Simulation summary

PBEsol gives the (101̄0) surface plane of indium nitride (InN) (6.1 Å thick layer) a specific surface energy of 1.27 J/m².
PBE predicts that the (100) surface plane of barium metatantalate (BaTa₂O₆) (No. 55) (6.1 Å thick layer) (remark: doubtful: it includes the strain energy of another functional's geometry) has a specific surface energy of 0.79 J/m².
PBE gives the CsCl-type cesium iodide (110) surface (15.9 Å thick layer) an ionization energy of 4.92 eV. In the lab, CsI (Pm-3m) shows an ionisation energy of 6.4 eV (photoemission threshold).
r2SCAN+D3(BJ) gives Si3GeO8 (P3m1) (remark: doubtful: the cell and its end members may not have kept one structure) an energy relative to the composition-weighted average of SiO₂ and GeO₂ in their P63/mmc forms of 11.29 meV/atom.
LDA predicts that Cd₂Hg₂MgZnTe₆ (No. 5) (remark: doubtful: the gap is so narrow that the bands may be inverted) has a mh* (harmonic average over directions) of 0.070 mₑ.
r2SCAN gives a neutral tungsten antisite on the tellurium site (W_Te) (site 3 of 6) in a sheet of WMo₃Se₂Te₆ (24-site supercell) an average DOS within approximately ±0.4 eV of the Fermi level of 0.319 states/eV per atom.
LDA gives HfTiZr₂O₈ (No. 2) a computed energy gap of 2.49 eV.
PBEsol gives the CdZnTe₂ (112̄0) surface (No. 160) (8.8 Å thick layer) a specific surface energy of 0.27 J/m².
LDA gives the TiBrCl (100) surface (No. 129) (6.9 Å thick layer) a highest spin magnetic moment among all atomic sites of 2.131 μB.
SCAN predicts that Sn₄Ge₃ (No. 12) has an average DOS within approximately ±0.2 eV of the Fermi level of 0.429 states/eV per atom.
r2SCAN predicts that the FeTi₂P₂Cl₂ (010) surface (No. 8) (8.2 Å thick layer) (remark: doubtful) has a conduction band minimum below the vacuum level of 4.45 eV.
PET-OMat-S (machine-learned potential) gives silicon-site gallium (Ga_Si) (site 5 of 5) in HfSi₅N₈ (No. 6) (1/15 substitution) a substitution energy E_sub of 2.85 eV.